## Cs<sub>2</sub>ThIBr<sub>5</sub> (#107)
r2SCAN+rVV10 results
in-plane (ab) hole effective mass: 2.0 mₑ
hole effective mass along c: 0.91 mₑ

## TaTe3 (Cmcm)
r2SCAN+rVV10 results
n(Ta 5d) per atom summed over filled states: 4.1
DOS-weighted average of E − E<sub>F</sub> over occupied Ta 5d states: -2.70 eV
n(Te 5s) per atom summed over filled states: 1.8
DOS-weighted average of E − E<sub>F</sub> over occupied Te 5s states: -11.30 eV
n(Te 5p) per atom summed over filled states: 4.1
DOS-weighted average of E − E<sub>F</sub> over occupied Te 5p states: -3.04 eV

## BaCaTe2 (C2/m)
r2SCAN+rVV10 shifted to the HSE06 gap results
computed offset of the absorption onset above the band gap: 0.57 eV
lowest photon energy with direct absorption coefficient α<sub>dir</sub> ≥ 10 μm⁻¹: 3.05 eV
direct absorption coefficient at 589 nm: 0.00 per μm
η<sub>max</sub> of an ideal 0.5 μm thick solar cell (direct transitions only): 6.1 %

## Cs<sub>2</sub>UIBr<sub>5</sub> (#107)
r2SCAN+U results
absolute value of eQV_zz/h at the iodine nucleus: 169 MHz
maximum iodine nuclear quadrupole resonance (NQR) frequency: 50.7 MHz

## Y<sub>3</sub>Pd<sub>4</sub>Al<sub>2</sub> (#12)
r2SCAN results
average atomic basin volume of yttrium from Bader analysis: 16.3 Å^3
average atomic basin volume of palladium from Bader analysis: 27.3 Å^3
average atomic basin volume of aluminum from Bader analysis: 12.6 Å^3

## TlInBrCl (#160)
r2SCAN+rVV10 results
thallium electric field gradient (V<sub>zz</sub>): -4.67 ×10²¹ V/m²
η<sub>Q</sub>(Tl): 0.00
indium electric field gradient (V<sub>zz</sub>): -1.10 ×10²¹ V/m²
η<sub>Q</sub>(In): 0.00
absolute value of eQV_zz/h at the indium nucleus: 20.5 MHz
maximum indium nuclear quadrupole resonance (NQR) frequency: 3.42 MHz

## NiRh<sub>2</sub> (#129)
r2SCAN results
ρλ figure of merit along the worst transport axis: 7.94 ×10⁻¹⁶ Ω m²
degree of transport spin polarisation: -4 %

## YbHf<sub>2</sub>H<sub>7</sub> (#107)
r2SCAN results
interband contribution to ε<sub>2</sub> at 0.5 eV: 35
interband contribution to ε<sub>2</sub> at 0.75 eV: 41
interband contribution to ε<sub>2</sub> at 1 eV: 25
interband contribution to ε<sub>2</sub> at 1.25 eV: 20
interband contribution to ε<sub>2</sub> at 1.5 eV: 18
interband contribution to ε<sub>2</sub> at 2 eV: 11

## Li<sub>3</sub>TaO<sub>4</sub> (#13)
r2SCAN results
energy separation between the two highest valence bands: 0.03 eV

## Y4Al (I4/m)
r2SCAN results
atomic volume: 29.9 Å³/atom

## Ca2NbWO6 (P21/c)
r2SCAN+U results
n(Nb 4d) per atom summed over filled states: 2.6
barycentre of the filled part of the Nb 4d band referenced to the valence band edge E<sub>v</sub>: -5.86 eV
n(W 5d) per atom summed over filled states: 4.0
barycentre of the filled part of the W 5d band referenced to the valence band edge E<sub>v</sub>: -3.25 eV
n(O 2p) per atom summed over filled states: 5.1
barycentre of the filled part of the O 2p band referenced to the valence band edge E<sub>v</sub>: -4.56 eV

## LaFePdSb<sub>2</sub> (#11)
r2SCAN results
lanthanum electric field gradient (V<sub>zz</sub>): -3.36 ×10²¹ V/m²
η<sub>Q</sub>(La): 0.00
absolute value of eQV_zz/h at the lanthanum nucleus: 16.7 MHz
maximum lanthanum nuclear quadrupole resonance (NQR) frequency: 3.58 MHz
iron electric field gradient (V<sub>zz</sub>): -3.83 ×10²¹ V/m²
η<sub>Q</sub>(Fe): 0.89